* MoSi2 (I4/mmm), (001) cleavage with Ti replacing Mo atoms at the fracture plane, C11b structure, 2.44 Ti per nm² or 1 per 4 primitive cells of the plane, charge-neutral cell, cleaved between atomic planes 1.33 Å apart, Si-terminated on both sides: r2SCAN+rVV10 on r2SCAN geometries (remark: not checked against measurements) change in the relaxed work of separation per Ti atom (its segregation energy from the crystal to the new surface, negative if it embrittles) -0.90 eV, relative change in the relaxed work of separation (from the pure crystal's) -6.5 %, relaxed work of separation (both faces together) 5.12 J/m²